In substituting for Sn in TiSnSe4 (P-1) (1 in 4) was studied in HISS, where its near-Fermi-level density of states (DOS, window half-width ≈ 0.4 eV) equals 0.255 states/eV per atom.
the La-Pd-Al compound LaPd₂Al₃ (P6/mmm, no. 191) was studied in DFT (r2SCAN), where its near-Fermi-level density of states (DOS, window half-width ≈ 0.4 eV) equals 0.454 states/eV per atom.
the Ta-Rh-Pt compound Ta₃RhPt₂ (P4/mmm, no. 123) was studied in HISS, where its near-Fermi-level density of states (DOS, window half-width ≈ 0.4 eV) equals 0.468 states/eV per atom.
Ta2NbFe8Ga (P3m1) was studied in BEEF-vdW, where its near-Fermi-level density of states (DOS, window half-width ≈ 0.4 eV) equals 1.345 states/eV per atom, its spin polarisation in the vicinity of the Fermi level equals 1.05 % and its maximum site-projected spin moment equals 1.310 μ_B.
A neutral H interstitial in Sc3RuGa2Al3 (P31m) (27-atom cell) was studied in DFT (r2SCAN), where its near-Fermi-level density of states (DOS, window half-width ≈ 0.4 eV) equals 0.425 states/eV per atom.
The Al(Ti) defect in C15 TiCo₂ (1 in 8) was studied in hybrid DFT (HSE06), where its near-Fermi-level density of states (DOS, window half-width ≈ 0.4 eV) equals 0.819 states/eV per atom.
Within HSE12s, a neutral V vacancy in VPd5Au2 (I4/mmm) (32-atom cell) (remark: doubtful: a missing or small moment may come from starting with too little spin, or none) is found to have a near-Fermi-level density of states (DOS, window half-width ≈ 0.4 eV) of 0.492 states/eV per atom.
The neutral Zr(Sb) defect in Zr₆GeSb₂ (P31m, no. 157) (27-atom cell) was studied in hybrid DFT (HSE06), where its near-Fermi-level density of states (DOS, window half-width ≈ 0.4 eV) equals 0.491 states/eV per atom.
Within DFT (PBEsol), Cu substituting for Co (next to 4 Al and 4 Co) in Co3Al (Fm-3m) (1 in 24) is found to have a near-Fermi-level density of states (DOS, window half-width ≈ 0.4 eV) of 1.163 states/eV per atom, a spin polarisation in the vicinity of the Fermi level of -64.58 %, a net μ_spin per cell of 30.89 μ_B and a maximum site-projected spin moment of 1.708 μ_B.
Within vdW-DF2, the O(B) defect in aluminum boride (AlB₂) (P6/mmm, no. 191) (2.08% O) is found to have a near-Fermi-level density of states (DOS, window half-width ≈ 0.4 eV) of 0.122 states/eV per atom.
ordered Ba₀.₅Ca₀.₅Au (P4/mmm, no. 123) was studied in DFT (PBEsol), where its near-Fermi-level density of states (DOS, window half-width ≈ 0.4 eV) equals 0.643 states/eV per atom.
Within LDA+SOC, the Ir-Al-Cd compound Ir₂₁AlCd₂ (Immm, no. 71) is found to have a near-Fermi-level density of states (DOS, window half-width ≈ 0.4 eV) of 0.899 states/eV per atom.
Within r2SCAN+D4, the neutral V(Sr) defect (15-fold site) in Sr-Zn-Al compound Sr₃Zn₃Al (P1̄, no. 2) (28-atom cell) is found to have a near-Fermi-level density of states (DOS, window half-width ≈ 0.4 eV) of 0.629 states/eV per atom.
Within DFT (r2SCAN), a neutral Si vacancy in CaPd2SiP (I4mm) (25-atom cell) is found to have a near-Fermi-level density of states (DOS, window half-width ≈ 0.4 eV) of 0.412 states/eV per atom.
The Zn(Al) defect in Ir-Cu-Al compound IrCuAl₂ (Fm3̄m, no. 225) (1 in 16) was studied in SG4, where its near-Fermi-level density of states (DOS, window half-width ≈ 0.4 eV) equals 0.369 states/eV per atom.
The Au(Co) defect in Fe-Co-Al compound Fe₄CoAl₅ (P4/mmm, no. 123) (1 in 4) was studied in BEEF-vdW, where its near-Fermi-level density of states (DOS, window half-width ≈ 0.4 eV) equals 0.936 states/eV per atom, its spin polarisation in the vicinity of the Fermi level equals -50.58 % and its maximum site-projected spin moment equals 1.169 μ_B.
Within DFT (PBEsol), the Fe-Co-Ni compound Fe₃Co₃Ni₄ (P3m1, no. 156) is found to have a near-Fermi-level density of states (DOS, window half-width ≈ 0.4 eV) of 1.132 states/eV per atom, a spin polarisation in the vicinity of the Fermi level of -37.94 % and a maximum site-projected spin moment of 2.359 μ_B.
Within DFT (r2SCAN), the Nb(Ta) defect (next to 4 Co and 8 Ru) in Ta-Ru-Co compound Ta₂Ru₅Co (P4/mmm, no. 123) (12.5% Nb) is found to have a near-Fermi-level density of states (DOS, window half-width ≈ 0.4 eV) of 1.067 states/eV per atom.
Within hybrid DFT (HSE06), the As(Ge) defect in L12 Ni₃Ge (25% As) (remark: doubtful: the average over energy may be far from the value at the Fermi level itself, and can even change the other way) is found to have a near-Fermi-level density of states (DOS, window half-width ≈ 0.4 eV) of 0.301 states/eV per atom.
Within DFT (PBEsol), the Sn(As) defect (site 2 of 2) in Sc₈As₃Se₄ (C2/m, no. 12) (1 in 6) is found to have a near-Fermi-level density of states (DOS, window half-width ≈ 0.4 eV) of 0.464 states/eV per atom.
Within DFT (r2SCAN), palladium gallium sulfide (Pd₂GaS₃) (Cm, no. 8) is found to have a near-Fermi-level density of states (DOS, window half-width ≈ 0.4 eV) of 0.300 states/eV per atom.
Within DFT (r2SCAN), the Cd(Ag) defect in Ba-Ag-Ga compound Ba₄Ag₂Ga (R3̄m, no. 166) (1 in 8) is found to have a near-Fermi-level density of states (DOS, window half-width ≈ 0.4 eV) of 0.747 states/eV per atom.
In substituting for Sn in Ti4CoSn (P4/mcc) (1 in 4) was studied in DFT (LDA), where its near-Fermi-level density of states (DOS, window half-width ≈ 0.4 eV) equals 1.383 states/eV per atom.
B2 MnPd (Pm-3m) was studied in DFT (LDA), where its near-Fermi-level density of states (DOS, window half-width ≈ 0.4 eV) equals 0.737 states/eV per atom and its maximum site-projected spin moment equals 3.596 μ_B. In experiments on MnPd (CuAuI type, P4/mmm), the ordered moment is 4.4 μB (for Mn, 298 K, neutron diffraction).
Within HISS, the neutral V(Au) defect (site 2 of 4) in Mg-Mn-Au compound Mg₂MnAu₉ (P4/mmm, no. 123) (24-atom cell) is found to have a near-Fermi-level density of states (DOS, window half-width ≈ 0.4 eV) of 0.225 states/eV per atom, a spin polarisation in the vicinity of the Fermi level of -4.68 %, a net μ_spin per cell of 9.747 μ_B and a maximum site-projected spin moment of 4.702 μ_B.
Within HSEsol, Si₇C₃ (I4̄m2, no. 119) is found to have a near-Fermi-level density of states (DOS, window half-width ≈ 0.4 eV) of 0.069 states/eV per atom.
Within DFT (r2SCAN), the Mg-Y-Pd compound Mg₃YPd₄ (P4/mmm, no. 123) is found to have a near-Fermi-level density of states (DOS, window half-width ≈ 0.4 eV) of 0.371 states/eV per atom.
The neutral Nbᵢ defect in niobium telluride (NbTe₅) (Cmcm, no. 63) (36-atom cell) was studied in r2SCAN+D3(BJ), where its near-Fermi-level density of states (DOS, window half-width ≈ 0.4 eV) equals 0.327 states/eV per atom.
The Ga(Al) defect in Nb-Mn-Ir-Al compound NbMnIrAl (F4̄3m, no. 216) (12.5% Ga) was studied in M11-L (remark: doubtful: the average over energy may be far from the value at the Fermi level itself, and can even change the other way), where its near-Fermi-level density of states (DOS, window half-width ≈ 0.4 eV) equals 0.103 states/eV per atom.
Within rev-vdW-DF2, barium palladium germanide (BaPdGe) (P2₁3, no. 198) is found to have a near-Fermi-level density of states (DOS, window half-width ≈ 0.4 eV) of 0.350 states/eV per atom.
Within hybrid DFT (HSE06), the Mo(W) defect in Sc-W-Cr compound ScWCr₄ (F4̄3m, no. 216) (25% Mo) is found to have a near-Fermi-level density of states (DOS, window half-width ≈ 0.4 eV) of 0.407 states/eV per atom.
Within r2SCAN+SOC, the Ta-Cu-Ga compound TaCuGa₂ (P4/mmm, no. 123) is found to have a near-Fermi-level density of states (DOS, window half-width ≈ 0.4 eV) of 0.207 states/eV per atom.